transition-state theory on HSE06-D3(BJ)//r2SCAN+rVV10 gives the reaction O-H* + Hf(OtBu)4 → O-Hf(OtBu)3* + tBuOH (Hf(OtBu)4 = tetrakis(tert-butoxo)hafnium) at a full inhibitor layer of trimethoxy(propyl)silane (bound by Si(nPr)(OMe)3 + H* → SiC5H13O2* + CH4O; 2.8 per nm²) on amorphous SiO$_2$ surface with an OH density of 4.1 nm⁻² (at a gas pressure of 10 Pa, in a 1.45 nm² simulation cell) (remark: not checked against measurements; from a constrained structure, not a true saddle; one patch of a glass that a learned potential made; the slab has a lower form; with estimated vibrations) an Arrhenius activation energy E$_a$ with the adsorbed state as initial state, T = 250 °C of 5.05 eV, a base-10 logarithm of the unimolecular rate constant from the adsorbed state in s⁻¹ at 250 °C of -39.9 and a log10 of the reactive uptake coefficient at 250 °C of -53.3.